## Pb3SiO8 (space group R-3)
DFT-r2SCAN results
atomic volume: 11.3 Å³/atom

## Cs2KNaOAt2 (space group Immm)
HSE12s+SOC results
compression modulus: 11 GPa

## Cu2Ga2SeTe3 (space group C2), (001)-plane biaxial strain: -3.6%, cell clamped out of plane
PET-OMat-S (machine-learned potential) results
remark: without LO-TO splitting
ω_max(Γ): 238 cm^-1

## Rb2PbCd2Se4 (space group C2/m), +2% [010] uniaxial strain
DFT-r2SCAN results
remark: without LO-TO splitting
ω_max(Γ): 199 cm^-1